Computed values

| Formula | Symmetry | Case | Functional | Remark | Result |
|---|---|---|---|---|---|
| ZnO(0001) (wurtzite, hydroxylated, 5.6 bridging OH/nm²) | - | surface Zn atom (bonded to 4 O; 1.4 Å below the adsorbate-free surface's top heavy atom) beside intact adsorbed SiMe3(NMe2), coverage = 0.92/nm2 | r²SCAN ΔSCF on r²SCAN+rVV10 geometries | its lab check passed, but had no case like this; the slab has an unscreened polarization field; the slab's own field lowers the top's lines by roughly 0.2 eV against the substrate's; its calibration, in a metal, may not carry over; a bond of the surface opens | EB(Zn 2p3/2) (adsorbate-free surface E_vac = 0, calibrated to one experimental line) 1024.69 eV |
| amorphous SiO2 with Si-CH3 at a density of 4.1 nm⁻² | - | one impact of a neutral 25 eV Ar atom, incident at 0° to the surface normal, trajectory 1.54 Å and 1.40 Å from two O atoms at depths of 3.2 Å and 5.8 Å below the top respectively, 0 K slab | r²SCAN molecular dynamics | the total energy wasn't well conserved; one trajectory, not a mean; a learned potential made the glass | kinetic energy of the atoms remaining in or on the target in the last MD frame (525 fs) 3.25 eV; ΔE_pot(t_end = 525 fs) 3.37 eV; final energy loss to the surrounding solid through damping after 525 fs 17.34 eV |
| wurtzite AlN | P63mc | Ti on Al's site next to Zr on Al's site, charge 0, spin 1, about Cs symmetry, nucleus: N with 2 Al at 1.83 Å, 1 Zr at 2.03 Å and 1 Ti at 2.10 Å, 2.1 Å from the atom with the most spin | DD-PBE0 on HSE06 geometries | the ground state is unsure | ¹⁴N isotropic hyperfine coupling constant -3.24 MHz; ¹⁴N anisotropic hyperfine constant b (A∥ = a + 2b) -1.26 MHz; ¹⁴N nuclear quadrupole coupling constant -1.05 MHz; N↑ − N↓ in the atom's Voronoi cell 0.084 electrons |
| gaseous Al(OEt)3 | - | name: triethoxoaluminium | G0W0@ωB97X-D3(BJ)//ωB97X-D3(BJ) | not checked against measurements | binding energy of the occupied level numbered 2 from the HOMO, degenerate sets counted once 11.0 eV; binding energy of the occupied level numbered 3 from the HOMO, degenerate sets counted once 13.4 eV; binding energy of the occupied level numbered 4 from the HOMO, degenerate sets counted once 13.6 eV; binding energy of the occupied level numbered 5 from the HOMO, degenerate sets counted once 14.4 eV; binding energy of the occupied level numbered 6 from the HOMO, degenerate sets counted once 14.8 eV; binding energy of the occupied level numbered 7 from the HOMO, degenerate sets counted once 15.6 eV |
| Ta(NtBu)(NEt2)3 adsorbed on bare Ti(0001) | - | adsorbed as the whole molecule, 0.64 per square nanometre | r²SCAN+rVV10 | the slab's magnetism is unchecked; the slab's magnetism is probably much exaggerated; at best metastable, as a reacted form is lower in r2SCAN+rVV10 | adsorbate-induced work-function shift, Δφ -1.61 eV; absolute value of the Hirshfeld magnetic moment on the adsorbate 1.33 μ_B |
| hexagonal lanthanum oxide | - | Si–F complex (Si_{La}–F_{O}), charge +1, spin 1/2, on the O site with 6 La at a mean 2.73 Å, about C1 symmetry, nucleus: La with 7 O at 2.34 to 2.79 Å, 3.85 Å from the atom with the most spin | PBEsol on HSE06 geometries | this charge is never the stable one; the cell is far too small for this state | N↑ − N↓ in the atom's Voronoi cell 0.009 electrons |
| amorphous gallium zinc oxide with an atomic Ga:Zn ratio of 1:1 | - | O atom (neighbours Ga at 1.86 Å (which has 4 O), Ga at 1.94 Å (3 O), Zn at 1.94 Å (4 O); 3.08 Å from the defect) at an O vacancy (charge 0; the missing O was bonded to 1 Ga and 2 Zn; nearest metals Ga at 1.4 Å, Zn at 1.6 Å, Zn at 2.2 Å, Ga at 3.1 Å and Ga at 3.5 Å) | r²SCAN with half a core hole | such values missed their lab check; a learned potential made the glass | E_onset(with defect) − E_onset(without defect) for the same atom's O K-edge absorption -0.86 eV; shift in the center of gravity of the O K-edge absorption relative to the same atom without the defect -0.24 eV |
| H-phase MoTe2 monolayer supported on a polar CuBiP2S6 monolayer | - | √3×√3 on 1×1 cells, rotated by 30°, the polar layer strained to fit, the polar layer's dipole towards H-MoTe2, which lies on its side with the Cu | HSE06-D3(BJ) on r²SCAN+rVV10 geometries | not checked against measurements | electrostatic potential difference (top vacuum minus bottom vacuum) 0.342 V |
| amorphous Si3N4 with surface densities of 4.3 F per nm² and 4.3 NH per nm² | - | C atom (in C2H3O2; bonded to 3 H and C) of reacted acetic acid (split into C2H3O2 (on Si) and H (on N)), coverage = 0.86/nm2 | HSE06 ΔSCF on r²SCAN+rVV10 geometries | its lab check passed, but had no case like this; one small patch, and a learned potential made the glass; the surface is metastable, as it has a lower form; other products may be lower | EB(C 1s) (adsorbate-free surface E_vac = 0, calibrated to one experimental line) 290.72 eV |
| amorphous In-Ga-Zn-O (In:Ga:Zn = 3:1:2) | - | O atom (neighbours Ga at 1.87 Å (which has 4 O), Zn at 1.97 Å (4 O), In at 2.13 Å (5 O)), undefected host, quenched structure no. 5, broadening width 1 eV, energies corrected to reproduce the experimental peak in ZnO | r²SCAN with a full core hole | not checked against measurements; a learned potential made the glass | O K-edge XANES peak height (absolute cross section, peak 1 of 3) 1.02 Mb; X-ray absorption cross-section σ at the 2nd of 3 O K-edge peaks 0.78 Mb; O K-edge XANES peak cross-section (peak 3 of 3) 0.44 Mb |
| amorphous In-Ga-Zn oxide (In:Ga:Zn = 2:3:1) | - | O atom (neighbours Ga at 1.92 Å (which has 4 O), Ga at 1.93 Å (4 O), Zn at 2.22 Å (4 O), Zn at 2.25 Å (4 O); 1.72 Å from the defect) at an O vacancy (charge +2; the missing O was bonded to 2 Ga and 1 Zn; nearest metals Ga at 2.0 Å, Zn at 2.1 Å, Zn at 2.7 Å, Ga at 3.2 Å and Ga at 3.2 Å) | LAK ΔSCF on r²SCAN geometries | not checked against measurements; a learned potential made the glass; includes a lasting rearrangement of the glass; without the cell's charged background, about 0.2 eV higher per unit of positive charge | O 1s core-level binding energy shift relative to the O average in the defect-free film 1.16 eV |
| Na-Sc co-doped wurtzite ZnO with 8.33% Na and 8.33% Sc on the cation sites | - | unstressed, one Zn40Na4Sc4O48 SQS, uniform polarity inversion across the flat-layer hexagonal state | HSE06 on r²SCAN+rVV10 geometries | - | calculated bandgap energy (at the transition state) 2.76 eV |
| the aqueous cleavage of the Zn-O bond of Zn(OH)(H2O)2-OZn(OH)(H2O)2 (a cluster model of an oxide of In, Ga, Zn or Sn, such as IGZO or ITO) by HBr | - | 3 further explicit waters, etchant at 1 mol/L, its parts already together, a path on which the metal first binds the new group | ωB97M-V/C-PCM//B3LYP-D4 | this method missed its lab check; the change with temperature is unreliable; the metal has fewer neighbors than in many solids, so may react far more easily than its film; the metal may hold too few waters; ωB97M-V's barriers on metals are below measured ones; forms with a further bridge, which can be much lower, were left out | common logarithm of the transition-state theory (TST) rate per bond per second with 1 molar pre-associated etchant at 80 °C 6.5 |
| the reaction CH2CH* → C2H2* + H* on Al-terminated Ni2Al3(10-11) | - | - | optB88-vdW//rev-vdW-DF2 | the same calculation in rev-vdW-DF2 missed its lab check | ETS − EIS, with the adsorbed reactant as initial state 0.61 eV |
| single B adatom on bare CoSi2(111), ending in a Si-Co-Si trilayer | - | - | transition-state theory on rev-vdW-DF2 with r²SCAN+rVV10's prefactor | the same calculation in r2SCAN+rVV10 missed its lab check on barriers; it lies within the top layers, so is no ordinary adatom | hopping rate per path in the easiest direction at 25 °C 2.9e-06 s⁻¹; hopping rate per path in the easiest direction at 100 °C 0.014 s⁻¹; hopping rate per path in the easiest direction at 250 °C 220 s⁻¹; hopping rate per path in the easiest direction at 400 °C 48000 s⁻¹ |
| amorphous indium zinc oxide with an atomic In:Zn ratio of 5:1 | - | O atom (bonded to 4 In; 2.99 Å from the defect) (the higher in coupling of 2 such) at an O vacancy with one H 2.8 Å away (charge -1; as H on metal; the missing O was bonded to 2 In and 1 Zn; the metals nearest to the vacant site are In at 1.8 Å, Zn at 1.9 Å, In at 2.5 Å, Zn at 2.7 Å and In at 3.6 Å) | r²SCAN | such values missed their lab check; a learned potential made the glass; it may ionize in a larger cell; metals trap two of the electrons, and in HSE06 such forms are almost never as stable as charge +1 | ¹⁷O quadrupolar coupling constant C_Q 2.28 MHz; quadrupolar asymmetry parameter ηQ 0.87 |
| hydroxylated m-HfO2(-111) with terminal and bridging OH coverages of 2.3 and 2.3 nm⁻² | - | C atom (in C9H21HfO3; bonded to H, O and 2 C; one of 3 alike) of the adsorbed product of the step O-H* + Hf(OiPr)4 → O-Hf(OiPr)3* + iPrOH, coverage = 0.76/nm2 | r²SCAN ΔSCF on r²SCAN+rVV10 geometries | not checked against measurements; the product may have lower forms | core-level C 1s binding-energy shift (relative to C bonded to H, O and 2 C in gaseous Hf(OiPr)4) 0.05 eV |
| amorphous gallium zinc oxide with an atomic Ga:Zn ratio of 5:1 | - | Zn atom (bonded to 4 O at 1.92 to 1.99 Å), defect-free, melt-quenched sample 6 | HSE06 on r²SCAN geometries | such values missed their lab check; a learned potential made the glass | ⁶⁷Zn NMR quadrupolar coupling parameter C_Q -15.7 MHz |
| SiH2I2* dissociation to SiHI2* + H* on the Ru/Si termination of CsCl-type RuSi(110), I-precovered at 5.1 nm⁻² | - | surface cell area 0.97 nm² | RPBE//rev-vdW-DF2 | the reactant is unbound in this method, so this means little | ETS − EIS, with the adsorbed reactant as initial state 0.91 eV |
| flat-held layered hexagonal Al0.75Sc0.25N containing P substituents on 4.17% of anion sites | - | zero stress, one Al36Sc12P2N46 special quasirandom structure (SQS) | LDA | not checked against measurements | unit-cell parameter a 3.400 Å; c-axis length 4.280 Å |
| theta-alumina | - | H–Mg complex (H_{i}–Mg_{Al}), charge -1, spin 1/2, on the Al site with 6 O at a mean 1.93 Å, about C1 symmetry, nucleus: Al with 4 O at 1.77 to 1.79 Å and 1 H at 1.99 Å, 1.99 Å from the atom with the most spin | r²SCAN on HSE06 geometries | this charge is never the stable one; the isotropic part lacks core polarization | a_iso(²⁷Al) 19.8 MHz; axial part b of the aluminum-27 hyperfine interaction (A∥ = A_iso + 2b) 8.25 MHz |
| bare Ru(0001) slab | - | C atom (bonded to 3 H and C; one of 2 alike) of intact adsorbed iPrOH, coverage = 0.99/nm2 | PBEsol ΔSCF on r²SCAN+rVV10 geometries | not checked against measurements | core-level C 1s binding-energy shift (relative to C bonded to 3 H and C in gaseous iPrOH, a mean over 2 such atoms, after adding the adsorbate-free surface's work function) -0.98 eV |
| polar orthorhombic (Pca21) HfO2 with Sc on 12.5% of the cation sites and compensating vacancies on 3.12% of the O sites | - | (001) film at -2% biaxial strain, one quasi-random Hf28Sc4O62 cell, lowest unconstrained path found for polarization reversal in 32 formula units | LDA | not checked against measurements; the path passes a structure below both polar states | ferroelectric switching barrier 24.6 meV per formula unit |
| BSG dielectric containing four boron atoms per 15 silicon atoms (represented by Si30B8O72) | - | reaction Si-O + NH3 → Si-NH2 + H-O of one molecule with one Si-O bond, product of attack on a representative 1.61 Å Si–O bond, attacked Si initially coordinated by 4 O, leaving O by 2 Si at 144° to that bond | r²SCAN+rVV10 | the glass is a bond-switching model | Bader effective charge of the Si being attacked 3.24 e; Bader charge of the leaving oxygen -1.45 e; Bader charge of the nitrogen from the molecule -1.67 e; Bader charge on the transferred H atom 0.66 e |
| a single Co adatom on Cu(111) with Bi in a quarter of its top layer | - | - | transition-state theory on PBEsol with r²SCAN+rVV10's prefactor | not checked against measurements; the added element's arrangement is assumed | hopping rate per path in the easiest direction at 25 °C 5100 s⁻¹; hopping rate per path in the easiest direction at 100 °C 290000 s⁻¹; hopping rate per path in the easiest direction at 250 °C 2.8e+07 s⁻¹; hopping rate per path in the easiest direction at 400 °C 3.6e+08 s⁻¹ |
| reaction Mo(CH2CHCH2)Cp(CO)2* → Mo(CH2CCH2)Cp(CO)2* + H* on Mo(321) precovered with 10.8 O per nm² | - | surface cell area 1.67 nm² | rev-vdW-DF2 | - | C-H bond length in the transition state (breaking bond) 1.40 Å; rigid-slab imaginary frequency at the first-order saddle point, given as a positive number 690 1/cm; q_ads(TS), net Bader charge 0.04 e; ΔZPE‡ (forward) -0.15 eV |
| the gas-phase reaction HN(CH3)2 + SiCl(OSiH3)3 → HCl + Si(OSiH3)3(N(CH3)2) | - | second reactant: a molecular model of a chloride; surface modeled: silica | ωB97X-D3(BJ) | - | entropy of reaction at 298 K and 1 bar -26.1 J/(mol K) |
| GaF3(01-12) at its sixfold site | - | reaction GaBr* + F* + HBr(g) → GaBr2* + HF(g) at a top Ga atom (originally bonded to 6 F), 2.01 nm² cell | RPBE//r²SCAN+rVV10 | not checked against measurements; a state may be metastable | reaction energy of ligand uptake 0.38 eV |
| diamond cubic silicon | Fd-3m, No. 227 | Ni–Sn complex (Ni_{i}–Sn_{Si}), charge +1, spin 1/2, about Cs symmetry, nucleus: Si with 1 Ni at 2.26 Å and 4 Si at 2.34 to 2.47 Å, 2.26 Å from the atom with the most spin | HSE06 | sensitive to the k-mesh; the isotropic part lacks core polarization | ²⁹Si Fermi contact term -10.7 MHz; anisotropic ²⁹Si hyperfine constant b (A∥ = a + 2b) -11.8 MHz |
| amorphous In-Ga-Zn-O (In:Ga:Zn = 4:1:1) | - | In atom (bonded to 5 O; 3.12 Å from the defect) at interstitial H (charge +1; as a hydroxyl; nearest metals Zn at 2.4 Å, Ga at 2.5 Å, In at 2.6 Å, In at 2.8 Å and In at 2.9 Å) | r²SCAN | not checked against measurements; a learned potential made the glass; without the cell's charged background, about 0.2 eV higher per unit of positive charge; with the core hole its sign may differ | In 1s binding energy shift without final-state effects, relative to the In average in the defect-free film 0.22 eV; In 1s BE shift (initial state only, same atom, defective minus pristine) 0.06 eV |
| Al7BN8 | Cm | Ti on B's site, an ordered alloy | DD-RSH-CAM | a charge may not be stable; the carriers may be the host's own; this method missed its lab check | lowest stable charge state -3 e |
| Ga at the As site near the GaAs(110) interface with HfO2 on top | - | 1.1 Å into the GaAs from interface 1, the upper (110) face of GaAs against HfO2, at a site bonded to 3 Ga + 1 Hf, Fermi level at the VBM of GaAs, against α-Ga and grey As | HISS | one site in one model; a hybrid's energy for a metal is a doubtful reference; not checked against measurements | E^f (q = +2) 2.05 eV; E^f (q = +1) 1.88 eV; E^f (q = 0) 1.77 eV |